First-principles data

| formula | symmetry | method | remark | energy relative to the composition-weighted average of In2Al3As4Bi and In2Ga3As4Bi in their I-4m2 forms [meV per atom] |
|---|---|---|---|---|
| In4Al5GaAs8Bi2 | #5 | optB88-vdW | doubtful: it includes the strain energy of another functional's geometry | -2.115 |